Calculated properties

Al4 Tb1 Y1 (space group P6/mmm, #191), +2.4% biaxial strain in (11-20), no Poisson relaxation; PBEsol; theoretical bandgap energy: 0.00 eV
Mo1 N3 W2 (space group P-6m2, #187), (0001) plane strained biaxially by +2%; PET-MAD-S 1.6 (machine-learned potential); strain energy per atom: 12.37 meV/atom; avg. in-plane stress (+ = tension): 9.417 GPa
anti-Ruddlesden-Popper Sr4Sb2O (space group I4/mmm), +4.5% shear strain between [100] and [001]; PBEsol (remark: without LO-TO splitting); highest optical phonon frequency at Γ: 302 1/cm
ordered HgS0.5Te0.5 (space group P4/mmm, #123), under 3 GPa; PW91 (remark: doubtful: it includes the strain energy of another functional's geometry); enthalpy relative to the P4/nmm phase: 34.12 meV/atom
2H-copper indium oxide; PBEsol; average electron effective mass: 0.49 m₀
ferroelectric lithium tantalate (space group R3c, #161); PBE; theoretical lowest direct bandgap: 3.762 eV; vs experiment: smallest direct gap 4.9 eV (298 K)
NbSeF2 (space group P4/mmm); SCAN; mean atomic volume: 20.9 A^3/atom
Pt1 Te4 V1 (space group P2/m, #10); PBE; density of states within about 0.2 eV of the Fermi energy: 0.586 states/eV per atom; spin polarization near EF: 46.25 %; max. atomic spin moment ms: 1.548 μ_B
ordered PtSi0.25Ge0.75 (space group Pm, #6); r²SCAN; mean atomic volume: 16.1 A^3/atom
Al3 N7 Sc4 (space group Cm, #8); PET-OMat-S (machine-learned potential); mean atomic volume: 10.3 A^3/atom
Pt1 S4 Zr1 (space group P2/m, #10), +1.5% biaxial strain in (100), no Poisson relaxation; r²SCAN; average electron effective mass: 0.47 m₀
ScGaAl2N4 (space group Pm); PBEsol; total (electronic + ionic) dielectric constant: 10.6
h-BN (space group P63/mmc), +0.8% uniaxial strain along [11-20]; GFN1-xTB (tight binding) (remark: doubtful); direction-averaged hole mass mh (harmonic mean): 1.258 m₀
Cd1 O8 S2 Zn1 (space group Amm2, #38); PBEsol; ΔEf: -1.44 eV per atom
K2 O2 Pd1 (space group Immm, #71); PBEsol; total (electronic + ionic) dielectric constant: 8.3
Sr3Ir2MnO9 (space group P63mc); PBE+U; max. atomic spin moment ms: 4.230 μ_B
La1 Nb1 S4 (space group Cm, #8), under 1.5 GPa; PBE+D3(BJ); lattice parameter a: 10.72 Å; b: 3.637 Å; lattice parameter c: 6.920 Å; crystal density: 4.725 g/cm³; mean nearest-neighbor separation: 2.411 Å; minimum distance from Nb to its nearest neighbors: 2.362 Å
Nb1 Sc1 Sn4 (space group I422, #97); PBEsol; mean atomic volume: 22.9 A^3/atom
zinc-blende hafnium carbide; PBE; theoretical lowest direct bandgap: 0.289 eV
In1 Se4 Ta1 (space group Cmmm, #65); PBE; mean atomic volume: 26.8 A^3/atom
Nb2AlC MAX phase (space group P63/mmc), -0.8% biaxial strain in the (11-20) plane; PBEsol; mean atomic volume: 14.2 A^3/atom
Si2CN (space group R-3m); r²SCAN (remark: doubtful: it includes the strain energy of another functional's geometry); ΔEf: 0.33 eV per atom
ordered AlP0.6As0.4 (space group R3m, #160); PBEsol; lattice parameter a: 3.927 Å; lattice parameter c: 48.10 Å; crystal density: 2.929 g/cm³; mean nearest-neighbor separation: 2.386 Å; minimum distance from P to its nearest neighbors: 2.370 Å; distance from P to its farthest first-shell neighbor: 2.391 Å
6H-silicon carbide (space group P6_3mc, #186); r²SCAN (remark: doubtful: it includes the strain energy of another functional's geometry); ΔEf: -0.36 eV per atom; vs experiment: formation enthalpy -65.2 kJ/mol (6H, 298 K)